V_O with 2 added H near the a-Al2O3/a-InGaZnO4 interface, 2.0 Å into the amorphous Al2O3 from interface 2; HSE06 (remark: one site in one model; a lower structure may be missing; the passivant doesn't stay bonded at the defect; includes a wider rearrangement of the stack; an unsure charge correction; its depth differs with its charge; not checked against measurements); binding energy (positive if bound) relative to 2 separate atoms of interstitial H 5.2 Å into the amorphous Al2O3 (Fermi level at the VBM of amorphous InGaZnO4): -0.51 eV; binding energy (positive if bound) relative to 2 separate atoms of interstitial H 5.2 Å into the amorphous Al2O3 (Fermi level at mid-gap of amorphous InGaZnO4): -0.51 eV; binding energy (positive if bound) relative to 2 separate atoms of interstitial H 5.2 Å into the amorphous Al2O3 (Fermi level at the CBM of amorphous InGaZnO4): -0.51 eV